Simulation summary

Calculations on the point defect Ge_Al in L21 AlNbRu2 (1 out of 8) with GGA-PBEsol yield an electronic density of states near the Fermi level (within about 0.4 eV) of 0.260 states/eV per atom.

Calculations on Hf2TaTe6 (C2/m, monoclinic) with SCAN+rVV10 yield an electronic density of states near the Fermi level (within about 0.4 eV) of 0.423 states/eV per atom.

With r²SCAN, we obtain for Mg2O4V (Fd-3m, cubic) an electronic density of states near the Fermi level (within about 0.4 eV) of 0.365 states/eV per atom, a spin polarization near the Fermi level of 100 % and a largest on-site spin moment of 1.017 Bohr magnetons.

Calculations on the point defect Va_Tl[0] (site 2 of 3) in Pd13Tl9 (P-3m1, trigonal) (calculated in a cell of 44 atoms) with r²SCAN yield an electronic density of states near the Fermi level (within about 0.4 eV) of 0.376 states/eV per atom.